Calculated properties

Hf2RhAg3 in No. 99 was studied in r2SCAN (remark: metallic, and in good metals electrons carry most of the heat), where its Pugh ratio (K/G) equals 3.71, its longitudinal sound velocity vL equals 4.02 km/s, its shear wave velocity equals 1.79 km/s, its mean sound speed equals 2.02 km/s, its Debye temperature θD equals 230 K and its minimal lattice thermal conductivity (k_min) equals 0.62 W/m·K. Zr2PdPtCu2Al2 in No. 115 was studied in r2SCAN (remark: metallic, and in good metals electrons carry most of the heat), where its Pugh ratio (K/G) equals 4.85, its longitudinal sound velocity vL equals 4.82 km/s, its shear wave velocity equals 1.94 km/s, its mean sound speed equals 2.20 km/s, its Debye temperature θD equals 260 K and its minimal lattice thermal conductivity (k_min) equals 0.77 W/m·K. Within r²SCAN+rVV10, Y4GaSbTe2 in P2/m (remark: metallic, and in good metals electrons carry most of the heat) is found to have a Pugh ratio (K/G) of 1.73, a longitudinal sound velocity vL of 4.33 km/s, a shear wave velocity of 2.47 km/s, a mean sound speed of 2.75 km/s, a Debye temperature θD of 268 K and a minimal lattice thermal conductivity (k_min) of 0.55 W/m·K. C6H6ClCuNO3 in No. 2 was studied in r²SCAN+rVV10, where its Pugh ratio (K/G) equals 2.52, its longitudinal sound velocity vL equals 4.45 km/s, its shear wave velocity equals 2.27 km/s, its mean sound speed equals 2.54 km/s, its Debye temperature θD equals 350 K and its minimal lattice thermal conductivity (k_min) equals 1.1 W/m·K. Within r2SCAN, Ca3Zn3Al in C2/m (remark: metallic, and in good metals electrons carry most of the heat) is found to have a Pugh ratio (K/G) of 1.94, a longitudinal sound velocity vL of 4.59 km/s, a shear wave velocity of 2.54 km/s, a mean sound speed of 2.83 km/s, a Debye temperature θD of 291 K and a minimal lattice thermal conductivity (k_min) of 0.64 W/m·K. Within r²SCAN+rVV10, CaLaAsSe in No. 160 is found to have a Pugh ratio (K/G) of 1.56, a longitudinal sound velocity vL of 4.68 km/s, a shear wave velocity of 2.75 km/s, a mean sound speed of 3.05 km/s, a Debye temperature θD of 299 K and a minimal lattice thermal conductivity (k_min) of 0.61 W/m·K. Within r²SCAN+rVV10, ScInTe2 in No. 160 (remark: metallic, and in good metals electrons carry most of the heat) is found to have a Pugh ratio (K/G) of 1.66, a longitudinal sound velocity vL of 3.38 km/s, a shear wave velocity of 1.96 km/s, a mean sound speed of 2.17 km/s, a Debye temperature θD of 207 K and a minimal lattice thermal conductivity (k_min) of 0.42 W/m·K. Within r²SCAN+rVV10, Y6PtI10 in No. 2 is found to have a Pugh ratio (K/G) of 1.48, a longitudinal sound velocity vL of 2.80 km/s, a shear wave velocity of 1.67 km/s, a mean sound speed of 1.85 km/s, a Debye temperature θD of 165 K and a minimal lattice thermal conductivity (k_min) of 0.31 W/m·K. ScP2O7 in No. 4 was studied in r2SCAN, where its Pugh ratio (K/G) equals 2.17, its longitudinal sound velocity vL equals 6.08 km/s, its shear wave velocity equals 3.25 km/s, its mean sound speed equals 3.63 km/s, its Debye temperature θD equals 439 K and its minimal lattice thermal conductivity (k_min) equals 1.2 W/m·K. Mn2FeGa3 in Cmce was studied in r2SCAN (remark: metallic, and in good metals electrons carry most of the heat), where its Pugh ratio (K/G) equals 1.62, its longitudinal sound velocity vL equals 5.21 km/s, its shear wave velocity equals 3.03 km/s, its mean sound speed equals 3.36 km/s, its Debye temperature θD equals 419 K and its minimal lattice thermal conductivity (k_min) equals 1.1 W/m·K. Within r²SCAN+rVV10, Sb2Se in No. 12 (remark: metallic, and in good metals electrons carry most of the heat) is found to have a Pugh ratio (K/G) of 1.88, a longitudinal sound velocity vL of 3.37 km/s, a shear wave velocity of 1.88 km/s, a mean sound speed of 2.10 km/s, a Debye temperature θD of 204 K and a minimal lattice thermal conductivity (k_min) of 0.42 W/m·K. Within r2SCAN, Ag7MgF12 in No. 148 (remark: metallic, and in good metals electrons carry most of the heat) is found to have a Pugh ratio (K/G) of 2.79, a longitudinal sound velocity vL of 2.83 km/s, a shear wave velocity of 1.39 km/s, a mean sound speed of 1.56 km/s, a Debye temperature θD of 171 K and a minimal lattice thermal conductivity (k_min) of 0.42 W/m·K. Within r2SCAN, Fe4Al13 in No. 12 (remark: metallic, and in good metals electrons carry most of the heat) is found to have a Pugh ratio (K/G) of 1.45, a longitudinal sound velocity vL of 7.57 km/s, a shear wave velocity of 4.54 km/s, a mean sound speed of 5.03 km/s, a Debye temperature θD of 620 K and a minimal lattice thermal conductivity (k_min) of 1.6 W/m·K. Within r2SCAN, Ba2BiO4 in No. 1 is found to have a Pugh ratio (K/G) of 2.25, a longitudinal sound velocity vL of 4.51 km/s, a shear wave velocity of 2.38 km/s, a mean sound speed of 2.66 km/s, a Debye temperature θD of 300 K and a minimal lattice thermal conductivity (k_min) of 0.74 W/m·K. Within r2SCAN, La7VO7Se5 in Cmcm is found to have a Pugh ratio (K/G) of 2.17, a longitudinal sound velocity vL of 4.51 km/s, a shear wave velocity of 2.41 km/s, a mean sound speed of 2.69 km/s, a Debye temperature θD of 291 K and a minimal lattice thermal conductivity (k_min) of 0.69 W/m·K. Within r2SCAN, KY(CO3)2 in C2/c is found to have a Pugh ratio (K/G) of 2.31, a longitudinal sound velocity vL of 5.54 km/s, a shear wave velocity of 2.90 km/s, a mean sound speed of 3.25 km/s, a Debye temperature θD of 411 K and a minimal lattice thermal conductivity (k_min) of 1.1 W/m·K.